First-principles data

With r2SCAN+rVV10, we obtain for C₁₆H₁₇NO₂S in P1̄, no. 2 a number of 2p electrons per carbon atom in filled states of 2.9, a carbon 2p band centre (filled states only, valence band top at zero) of -4.13 eV, a number of 1s electrons per hydrogen atom in filled states of 0.7, a hydrogen 1s band centre (filled states only, valence band top at zero) of -5.03 eV, a number of 2p electrons per oxygen atom in filled states of 4.8 and an oxygen 2p band centre (filled states only, valence band top at zero) of -3.39 eV.
Calculations on TlLuS₂ in P6₃/mmc, no. 194 with r2SCAN+rVV10 yield a number of 6s electrons per thallium atom in filled states of 1.9, a thallium 6s band centre (filled states only, valence band top at zero) of -4.71 eV, a number of 6p electrons per thallium atom in filled states of 0.9, a number of 5d electrons per lutetium atom in filled states of 1.9, a number of 4f electrons per lutetium atom in filled states of 14 and a lutetium 4f band centre (filled states only, valence band top at zero) of -4.51 eV.